First-principles data

r2SCAN on HSE06 geometries predicts that N on O's site next to S on O's site in monoclinic HfO2 [P21/c] (charge 0, spin 1/2, on the O site with 4 Hf at a mean 2.20 Å and the O site with 3 Hf at a mean 2.08 Å, about C1 symmetry, nucleus: N with 4 Hf at 2.14 to 2.33 Å, part of the defect and with the most spin) (remark: this charge is never the stable one; in a test radical the isotropic part was over 25% off the all-electron value) has an isotropic ¹⁴N hyperfine coupling a of 44.0 MHz and an axial ¹⁴N hyperfine coupling b (A∥ = a + 2b) of 21.7 MHz. RPBE ΔSCF on r2SCAN+rVV10 geometries predicts that a C atom (bonded to 3 H and C; 2.9 Å above the adsorbate-free surface's top heavy atom; one of 2 alike) of intact adsorbed SiH2(NEt2)2 on bare NiSi(010), in the setting Pnma, whose b is the shortest axis (coverage 0.44 per nm²) (remark: not checked against measurements; the thin slab distorts; the surface is metastable, as it has a lower form) has a core-level C 1s binding-energy shift (relative to C bonded to 3 H and C in gaseous SiH2(NEt2)2, after adding the adsorbate-free surface's work function) of -0.65 eV. ωB97X-D3(BJ) predicts that the product complex (PC) of the gas-phase ligand-transfer reaction Ni(acac)2 + SiH2I2 → Ni(acac)I + SiH2IOC(CH3)(CHC(CH3)(O)) (triplet; acac: acetylacetonate) has a Si-O distance (bond that the reaction forms) of 1.71 Å and a Si-O Mayer bond order (bond that the reaction forms) of 1.61. HSE06 hybrid DFT predicts that a regular Ge-Ge bond near the interface of nitrided GeO2 on Ge(001) (1.1 Å into the Ge from interface 2, at a site bonded to 3 Ge + 1 N) (remark: one site in one model; one charge is only metastable; its rebonding leaves an atom further out short of a bond; this method missed its lab check; includes rebonding) has a mass-weighted displacement ΔQ between the charge states (+1/0) of 14.5 amu^½ Å. RPBE//rev-vdW-DF2 predicts that SiH2I2* → SiH2I* + I* on Si-terminated C54-TiSi2(111) (8.8 preadsorbed Si/nm²) (1.36 nm² cell) (remark: the reactant is unbound in this method, so this means little) has an activation barrier from the adsorbed reactant of 0.55 eV. r2SCAN meta-GGA predicts that AlAs (aluminum arsenide) [No. 216] (in compression along [100], other stresses relaxed) has a transverse strain (along [010], at 24% compressive strain) of 9.5 %, a transverse strain (along [010], at 26% compressive strain) of 10.3 %, a transverse strain (along [010], at 28% compressive strain) of 11.2 % and a transverse strain (along [010], at 30% compressive strain) of 12.1 %. rev-vdW-DF2//r2SCAN+rVV10 predicts that SiH2(NHtBu)2 adsorbed on fluorinated rutile SnO2(110), with 4.7 terminal F and 4.7 bridging F per nm² (coverage 0.58 per nm², intact) (remark: not checked against measurements; the gap nearly closes, so it's sensitive to the cell and method; depends on the slab's thickness; at best metastable, as a reacted form is lower in r2SCAN+rVV10) has an adsorption energy (negative if bound) of -1.69 eV. r2SCAN+rVV10 gives the reaction Ca-O + NH3 → Ca-NH2 + H-O of one molecule with one Ca-O bond in amorphous-phase CaMgSi2O6 (at one 2.38 Å bond picked for a low transition state, with the attacked Ca bonded to 5 O, and the leaving O to 1 Si and 3 Ca at angles of 112°, 118° and 136° to the bond, with the molecule beside it, before it reacts) (remark: a learned potential made the glass; other bonds change too) a distance from the attacked Ca to the leaving O of 2.49 Å, a distance from the attacked Ca to the molecule's N of 2.68 Å, a distance from the molecule's N to the transferred H of 1.04 Å and a distance from the leaving O to the transferred H of 1.60 Å.